Computed values

Compound; System; Method; Remark; ΔE‡ relative to the adsorbed reactants [eV]; ΔE‡ relative to separated reactants [eV]; Reverse energy barrier from the product state before desorption [eV]
α-cristobalite SiO2(101) with a single-silanol density of 4.9 nm⁻²; "reaction O-As(NMe2)2* + H2O → O-As(NMe2)(OH)* + HNMe2 (co-reactant's ligand exchange; following O-H* + As(NMe2)3 → O-As(NMe2)2* + HNMe2; the grafted As is bonded to one O of the surface), computational cell spanning 1.63 nm^2"; rev-vdW-DF2//r2SCAN+rVV10; r2SCAN+rVV10 missed its lab check on barriers; 0.96; 0.23; 0.01